DFT results

Task: estimate the PBE+D3(BJ) result for GeSi2O6 (space group C222) (remark: doubtful).
Answer: hole mass (harmonic mean over directions) 3.073 m_e

Q: What does PET-OMat-S+D3(BJ) (machine-learned potential) give for AlBNAs (space group P-6m2)?
A: The shear modulus (Hill average) is 39.41 GPa, the Young's modulus (Hill average) is 100.4 GPa, the elastic constant C11 is 382.9 GPa, the elastic constant C12 is 144.4 GPa, the elastic constant C13 is 3.86 GPa and the elastic constant C33 is 28.15 GPa.

Task: estimate the SevenNet-0 (machine-learned potential) result for Bi1 Fe3 Ga1 Y1 (space group P-6m2) (+3% uniaxial strain along [1-100], other dimensions held).
Answer: energy relative to the unstrained cell 5.771 meV/atom and uniaxial stress, positive in tension 3.119 GPa

Q: What does DFT-r2SCAN give for C15 Laves phase TaV₂ (-1% uniaxial strain along [001])?
A: The lowest optical phonon at the zone centre (negative if imaginary) is 134.6 cm⁻¹.

Task: estimate the DFT-PBEsol result for Ge1 Si2 (space group C2/m) (+3.6% uniaxial strain along [100]).
Answer: lowest optical phonon at the zone centre (negative if imaginary) 99.38 cm⁻¹

Task: estimate the AM05 result for a two-dimensional (2D) nanosheet of Sb1 Sc1 Te3 (remark: doubtful).
Answer: ionization energy 4.4 eV

Task: estimate the DFT-PBE result for Al2 Be2 In1 Ni1 (space group Pm) (at 12 GPa) (remark: doubtful: the cells may differ in a second way, such as a distortion that only some of them made, so their differences needn't come from the stated change).
Answer: lattice constant a 5.484 Å, lattice constant b 5.368 Å, lattice constant c 5.985 Å, mean distance to the nearest neighbour 2.230 Å and mean distance from the In site to its 12 nearest neighbours 2.779 Å

Task: estimate the r2SCAN+D3(BJ) result for HfTi4S3Se7 (space group P3m1) (-1.2% biaxial strain in the (0001) plane).
Answer: density of states within about 0.4 eV of the Fermi level 0.192 states/eV per atom, energy relative to the unstrained cell 3.494 meV/atom and mean in-plane stress, positive in tension -1.920 GPa

Q: What does DFT-PBEsol give for W4GeSi7 (space group Amm2) (at 2 GPa)?
A: The volume is 13 Å³ per atom.

Q: What does DFT-PBEsol give for Hg4S2TeSe (space group P-4m2) (+1.2% biaxial strain in the (110) plane)?
A: The energy relative to the unstrained cell is 0.890 meV/atom and the mean in-plane stress, positive in tension is 0.442 GPa.

Task: estimate the DFT-PBEsol result for Hf1 N3 Nb1 Ti1 (space group P-3m1) (P-3m1 order with 0% unlike pairs).
Answer: density of states within about 0.4 eV of the Fermi level 0.396 states/eV per atom and energy relative to the P3m1 order 10.19 meV/atom

Q: What does DFT-PBEsol give for high-temperature clinoenstatite (MgSiO3) (space group C2/c) (-2% uniaxial strain along [010])?
A: The electron effective mass is 0.43 electron masses.

Q: What does DFT-r2SCAN give for Ni1 Pt1 V1 (space group Imm2) (remark: doubtful: it includes the strain energy of another functional's geometry)?
A: The formation energy is -0.4 eV per atom.

Q: What does PET-OMAD-S (machine-learned potential) give for Ge1 Si4 Sn3 (space group Cmm2) (+1.6% biaxial strain in the (001) plane)?
A: The energy relative to the unstrained cell is 3.546 meV/atom and the mean in-plane stress, positive in tension is 1.352 GPa.

Q: What does DFT-PBE give for FeCoNi (space group P2/m) (+0.8% uniaxial strain along [001])?
A: The longest distance from Fe to its first shell of neighbours is 2.589 Å and the mean transverse strain is -0.181 %.

Q: What does revPBE give for a two-dimensional (2D) nanosheet of Ge1 Sn1 Te2 (+2% biaxial strain in its plane)?
A: The hole mass (harmonic mean over directions) is 0.153 m_e.